DFT results

At the r2SCAN+rVV10 level, the reaction W-O + HCl → W-Cl + H-O of one molecule with one W-O bond in amorphous WO3 (at one 1.93 Å bond picked as typical, with the attacked W bonded to 6 O, and the leaving O to 2 W at an angle of 109° to the bond, in the product) (remark: a learned potential made the glass; its cells are open ones, with large voids; the attacked bond doesn't fully break) shows a W–O distance for the scissile bond (attacked to departing atom) of 2.10 angstrom, an internuclear distance r between the attacked tungsten and the chlorine of the attacking molecule of 2.36 angstrom, an interatomic distance between the reacting molecule's Cl and the migrating H of 2.49 angstrom and an O···H distance (leaving atom to transferred atom) of 0.98 angstrom.